DFT (LDA) gives AuSbO$_{2}$ [C2/m, monoclinic] (remark: doubtful: it includes the strain energy of another functional's geometry) an energy of formation of -0.89 eV per atom.
SevenNet-l3i5 (machine-learned potential) predicts that V$_{6}$WFe [Amm2, orthorhombic] has an energy of formation of -0.10 eV per atom.
PET-OMAD-S (machine-learned potential) predicts that YIr$_{2}$Zn$_{3}$ [P6/mmm, hexagonal] has an energy of formation of -0.44 eV per atom.
RPA@PBEsol predicts that ZrCo$_{5}$ [F-43m, cubic] (remark: doubtful: it includes the strain energy of another functional's geometry) has an energy of formation of -0.13 eV per atom.
PET-MAD-S 1.6 (machine-learned potential) gives HgCl2 [Fm-3m] (remark: doubtful: it includes the strain energy of another functional's geometry) an energy of formation of -0.56 eV per atom. In experiments on HgCl2 (orthorhombic, Pnma), the formation enthalpy is -224.3 kJ/mol.
DFT-PBEsol gives Co$_{2}$Pt$_{3}$Cu$_{2}$ [R3m, rhombohedral] (remark: doubtful) an energy of formation of 0.03 eV per atom.
WC predicts that Cu3MnSe2S2 [Cmm2] (remark: doubtful: it includes the strain energy of another functional's geometry) has an energy of formation of -0.31 eV per atom.
DFT-r2SCAN gives SrRhO$_{6}$Br [P312, trigonal] (remark: doubtful: two programs disagree under PBEsol) an energy of formation of -0.96 eV per atom.
DFT-PBEsol gives BGa3Al3Sb7 [R3m] an energy of formation of 0.04 eV per atom.
WC predicts that BiCl6Li2Rb [R-3] (remark: doubtful: it includes the strain energy of another functional's geometry) has an energy of formation of -1.59 eV per atom.
DFT-r2SCAN predicts that Mn$_{2}$Pt$_{3}$Ni$_{3}$ [P1, triclinic] (remark: doubtful: it includes the strain energy of another functional's geometry) has an energy of formation of -0.15 eV per atom.
MACE-MPA-0 (machine-learned potential) gives FeHg$_{2}$SeTe$_{2}$ [C2/m, monoclinic] an energy of formation of 0.03 eV per atom.
PET-OMat-S (machine-learned potential) predicts that NbMoRuCo [F-43m, cubic] has an energy of formation of 0.15 eV per atom.
DFT-r2SCAN predicts that IrCoAl$_{2}$ [P4/mmm, tetragonal] has an energy of formation of -0.83 eV per atom.
DFT-PBEsol gives InMgTiCl$_{6}$ [P312, trigonal] an energy of formation of -1.55 eV per atom.
MACE-MPA-0 (machine-learned potential) gives Sc$_{5}$In$_{3}$ [P4/mmm, tetragonal] an energy of formation of -0.35 eV per atom.
DFT (LDA) gives W$_{2}$GaC [R-3m, rhombohedral] (remark: doubtful: it includes the strain energy of another functional's geometry) an energy of formation of 0.11 eV per atom.
BEEF-vdW predicts that FrKAgAuTe$_{2}$ [P3m1, trigonal] has an energy of formation of -0.67 eV per atom.
DFT-HSE06 predicts that MgMnCu$_{2}$N [P4/mmm, tetragonal] (remark: not the ground state; doubtful: it includes the strain energy of another functional's geometry) has an energy of formation of 0.12 eV per atom.
rVV10 predicts that LuFe$_{2}$CoC [P4/mmm, tetragonal] (remark: doubtful: it includes the strain energy of another functional's geometry) has an energy of formation of -0.11 eV per atom.
rVV10 gives C18H16Cl2N4O2S2 [P-1] an energy of formation of -0.22 eV per atom.
DFT-r2SCAN predicts that Pb$_{2}$VO$_{4}$ [I4/mmm, tetragonal] has an energy of formation of -1.82 eV per atom.
HSE06+D3(BJ) predicts that CH3PbNO [Pnma, No. 62] (remark: doubtful: it includes the strain energy of another functional's geometry) has an energy of formation of 0.07 eV per atom.
SCAN predicts that KAlSeS [P-1, triclinic] (P-1 ordering, 43% unlike pairs) (remark: doubtful: it includes the strain energy of another functional's geometry) has an energy of formation of -1.40 eV per atom.